Q: What does DFT (PBEsol) give for Pd3In (space group Pm-3m) (remark: doubtful)?
A: The mean Fermi velocity is 3.515 10⁵ m/s.

Task: estimate the HSE06 hybrid DFT result for Sn2AsTe (space group #166) (remark: doubtful).
Answer: mean Fermi velocity 7.830 10⁵ m/s

Q: What does DFT (PBEsol) give for CaSn2As (space group #123) (remark: doubtful)?
A: The mean Fermi velocity is 7.760 10⁵ m/s.

Q: What does DFT (PBEsol) give for SrGa2Bi (space group #123) (remark: doubtful)?
A: The mean Fermi velocity is 5.886 10⁵ m/s.

Task: estimate the HSE06 hybrid DFT result for TaMoCo2 (space group #47) (remark: doubtful).
Answer: mean Fermi velocity 4.654 10⁵ m/s

Q: What does r²SCAN+SOC give for LaYCu2 (space group P4/mmm) (remark: doubtful)?
A: The mean Fermi velocity is 4.705 10⁵ m/s.

Q: What does HSEsol give for Ag2AuIn (space group #216) (remark: doubtful)?
A: The mean Fermi velocity is 15.27 10⁵ m/s.

Q: What does r2SCAN meta-GGA give for gallium monoarsenide (GaAs) (space group #194) (remark: doubtful)?
A: The mean Fermi velocity is 7.697 10⁵ m/s.

Q: What does DFT-LDA give for MgLa (space group #129) (remark: doubtful)?
A: The mean Fermi velocity is 3.710 10⁵ m/s.

Task: estimate the r²SCAN+rVV10+SOC result for Y2IrIn (space group #123) (remark: doubtful).
Answer: mean Fermi velocity 3.648 10⁵ m/s

Q: What does rVV10 give for Ba2GaAl (space group #160) (remark: doubtful)?
A: The mean Fermi velocity is 2.322 10⁵ m/s.

Task: estimate the r2SCAN meta-GGA result for BaLa2Ru (space group R3m) (remark: doubtful).
Answer: mean Fermi velocity 2.812 10⁵ m/s

Task: estimate the DFT (PBEsol) result for FeSi (space group Pm-3m) (-2% biaxial strain in the (110) plane).
Answer: mean Fermi velocity 1.703 10⁵ m/s, energy relative to the unstrained cell 12.13 meV/atom and mean in-plane stress, positive in tension -10.12 GPa

Task: estimate the SCAN result for Ag3In (space group Pmm2) (remark: doubtful: the cells may differ in a second way, such as a distortion that only some of them made, so their differences needn't come from the stated change).
Answer: mean Fermi velocity 10.61 10⁵ m/s

Q: What does rev-vdW-DF2 give for Ba2SrSc (space group #99) (remark: doubtful)?
A: The mean Fermi velocity is 1.979 10⁵ m/s.

Q: What does HSE06 hybrid DFT give for In2AuAg (space group #225) (on the lattice of Mg2AuAg) (remark: doubtful)?
A: The mean Fermi velocity is 11.96 10⁵ m/s.

Q: What does SCAN give for ScZnGaSi (space group Pmmm) (on the lattice of ScZnGaAl) (remark: doubtful)?
A: The mean Fermi velocity is 6.472 10⁵ m/s.

Q: What does LAK give for BaAgC2 (space group #123) (remark: doubtful)?
A: The mean Fermi velocity is 2.225 10⁵ m/s.

Task: estimate the rMS-RPBEl result for zirconium dialuminide (ZrAl2) (space group #191) (remark: doubtful).
Answer: mean Fermi velocity 6.266 10⁵ m/s

Q: What does HSEsol give for LaTi3 (space group #187) (remark: doubtful)?
A: The mean Fermi velocity is 3.560 10⁵ m/s.

Task: estimate the PBEsol+SOC result for ZrPd (space group #129) (remark: doubtful).
Answer: mean Fermi velocity 3.046 10⁵ m/s

Q: What does DFT-LDA give for Sc2NiAl (space group #123) (on the lattice of Sc2NiIn) (remark: doubtful)?
A: The mean Fermi velocity is 4.000 10⁵ m/s.

Task: estimate the vdW-DF-cx result for Pd2InSn (space group #123) (on the lattice of Pd2InAl) (remark: doubtful).
Answer: mean Fermi velocity 8.280 10⁵ m/s

Q: What does r2SCAN meta-GGA give for ScNb2Zn (space group #123) (remark: doubtful)?
A: The mean Fermi velocity is 2.625 10⁵ m/s.

Task: estimate the vdW-DF2 result for V2MoIr (space group #225) (remark: doubtful).
Answer: mean Fermi velocity 2.639 10⁵ m/s

Task: estimate the HISS result for PdAg3 (space group #139) (remark: doubtful).
Answer: mean Fermi velocity 13.70 10⁵ m/s

Task: estimate the HSE06 hybrid DFT result for L12 Pt3Ag (space group #221) (+1% uniaxial strain along [110]).
Answer: mean Fermi velocity 5.498 10⁵ m/s, energy relative to the unstrained cell 0.776 meV/atom and uniaxial stress, positive in tension 1.455 GPa

Task: estimate the DFT (PBEsol) result for NiCuAl2 (space group #160) (remark: doubtful).
Answer: mean Fermi velocity 6.001 10⁵ m/s

Task: estimate the SCAN result for platinum diantimonide (PtSb2) (space group #225) (remark: doubtful).
Answer: mean Fermi velocity 6.813 10⁵ m/s

Q: What does WC give for RuPb (space group Pm-3m)?
A: The mean Fermi velocity is 5.092 10⁵ m/s.

Task: estimate the MS-B86bl result for LaSn2Sb (space group P4/mmm) (remark: doubtful).
Answer: mean Fermi velocity 6.928 10⁵ m/s

Q: What does TM give for AgZr (space group #164) (remark: doubtful)?
A: The mean Fermi velocity is 2.879 10⁵ m/s.